Simulation summary

Formula  Space group  Method  net spin moment [Bohr magnetons per atom]
orthorhombic Cu1 Fr1 Gd2 S4  Cmcm, orthorhombic  r²SCAN+rVV10  0.00
monoclinic Cr1 Cs1 P2 S6 Se1  C2, monoclinic  r²SCAN+rVV10  0.00
RbAg5F8  C2/m  r2SCAN meta-GGA  0.14
Nb2Fe6B  I4/mmm  r2SCAN meta-GGA  0.00
monoclinic Fe2 Ga5 Sc4  P2/m, monoclinic  r2SCAN meta-GGA  0.00
monoclinic Ce1 Na3 Np2 Se6  C2/m, monoclinic  r²SCAN+rVV10  0.75
orthorhombic EuBr2·H2O  Pnma, orthorhombic  r2SCAN meta-GGA  1.17
Cr2CoNi3  P2/c  r2SCAN meta-GGA  0.00
tetragonal Rh1 Zr3  I-42m, tetragonal  r2SCAN meta-GGA  0.07
tetragonal Ga5 Mn1 Sc1  P4/mmm, tetragonal  r2SCAN meta-GGA  0.00
monoclinic Ca1 Eu2 O6 Ta1  P21/c, monoclinic  r2SCAN meta-GGA  0.00
monoclinic Ba1 Co2 O8 P2  P21/c, monoclinic  r²SCAN+U  0.00
orthorhombic O1 Sc4  Cmce, orthorhombic  r2SCAN meta-GGA  0.50
monoclinic Au1 F8 Na2  C2/m, monoclinic  r2SCAN meta-GGA  0.09
orthorhombic ordered CeAs0.25P0.75  Pmmm, orthorhombic  r²SCAN+rVV10  0.45
tetragonal Ca1 Cu2 La2 O6  I4/mmm, tetragonal  r2SCAN meta-GGA  0.00
Ni5Cu  Cmmm  r2SCAN meta-GGA  0.55
monoclinic Am3 O6 Ta1  P21/c, monoclinic  r2SCAN meta-GGA  2.00
tetragonal Br2 Cl1 Mn1 Tl1  P4/mmm, tetragonal  r²SCAN+U+rVV10  0.00
LaYMn2Si2C  Cm  r2SCAN meta-GGA  0.00
Cu3O2(BO3)  P21/c  r2SCAN meta-GGA  0.00
tetragonal Hf4 Mn1  I4/m, tetragonal  r2SCAN meta-GGA  0.00
Na3In3CrO8  R-3m  r²SCAN+U  0.00
orthorhombic Co1 Nb1 Te2  Cmce, orthorhombic  r²SCAN+rVV10  0.00
Co8O2(TeO6)(AsO4)2  P21/c  r²SCAN+U  0.00
monoclinic C2H9MnNO7P2  Cc, monoclinic  r²SCAN+U+rVV10  0.00
monoclinic C12H11Cl2MnN5O  Cc, monoclinic  r²SCAN+rVV10  0.16
hexagonal In3 Ru1 Sc2  P63/mmc, hexagonal  r2SCAN meta-GGA  0.11
Sr2Cu(SeO3)2Cl2  P21/c  r²SCAN+U  0.00
Pu2Ti2O5Se2  I4/mmm  r2SCAN meta-GGA  0.91
monoclinic Ce1 La2 Na3 Te6  C2/m, monoclinic  r²SCAN+rVV10  0.00
cubic Co1 Ga1 Ru1 Ta1  F-43m, cubic  r2SCAN meta-GGA  0.00